Calculated properties

According to r²SCAN, ZrNbN₂ (space group Pmma, No. 51) has a formation energy of -1.56 eV/atom. According to PET-OMAD-S+D3(BJ) (machine-learned potential), ordered Al₀.₅Ga₀.₅P₀.₅Sb₀.₅ (space group Cc, No. 9) has a formation energy of -0.22 eV/atom.